Within r2SCAN+rVV10, La (001) in contact with BaF2 (111) is found to have a vertical distance across the interface of 2.54 angstrom.

ZnGa2O4 (110)/FeCo (110) was studied in r2SCAN+rVV10 (remark: an idealized interface; this method failed its lab check), where its relaxed-ion inverse interface capacitance equals -1.3 m²/F and its added EOT (electronic + ionic response) equals -0.5 angstrom.

Ca0.5Pb0.5Zr0.25Ti0.75O3/SrHfO3 on Sr0.5Pb0.5Zr0.5Ti0.5O3(001) was studied in a dielectric-dependent hybrid + spin-orbit coupling (remark: this method failed a lab check: barrier for electrons), where its conduction band lineup (second layer measured from the first layer) equals 2.201 eV.

SiGe (110)/Rb2S (110) was studied in r2SCAN+rVV10 with HSE06 band edges, where its valence band lineup (film measured from the substrate) equals 2.62 eV and its conduction band lineup (film measured from the substrate) equals 0.66 eV.

In0.625Al0.375As/In0.4375Ga0.5625Sb on GaSb(001) was studied in HSE06 + spin-orbit coupling, where its conduction band lineup (second layer measured from the first layer) equals 0.316 eV, its valence band lineup (first layer measured from the second layer) equals -0.788 eV, its calculated band gap of the first layer equals 0.798 eV and its calculated band gap of the second layer equals 0.326 eV.

Cmcm Sr2Ta2O7(010) on Pnma Sb2Se3(100) was studied in r2SCAN+rVV10, where its ideal work of separation (W_sep) equals 0.32 J m-2, its minimum interfacial distance equals 2.80 angstrom and its interfacial dipole shift equals 0.15 eV.

In (101) in contact with B-terminated ScB2 (0001) was studied in r2SCAN+rVV10, where its separation work equals 2.46 J m-2, its W_adh (upper limit 2 × metal surface energy) equals 1.03 J m-2, its angle of contact equals 0 ° and its vertical distance across the interface equals 2.17 angstrom.

Within r2SCAN+rVV10, IrSi (101)/AlInN2 (010) [wurtzite (10-10)] (remark: this method failed a lab check: work of separation) is found to have an ideal work of separation (W_sep) of 2.40 J m-2.

Be on GaN(0001) was studied in r2SCAN meta-GGA, where its interfacial energy equals 0.31 J m-2.

P63/mmc Lu(0001) on P21/c ZrO2(110) was studied in r2SCAN+rVV10, where its minimum interfacial distance equals 2.10 angstrom and its interfacial dipole shift equals 1.27 eV.

TiRe (111)/WO3 (001) was studied in r2SCAN+rVV10, where its minimum interfacial distance equals 2.01 angstrom and its interfacial dipole shift equals -2.31 eV.

I-42m Ag2ZnSnS4(110) on Pmn21 Cu2CdSiS4(010) was studied in r2SCAN+rVV10 with HSE06 band edges, where its valence band lineup (film measured from the substrate) equals -0.33 eV and its conduction band lineup (film measured from the substrate) equals -1.36 eV.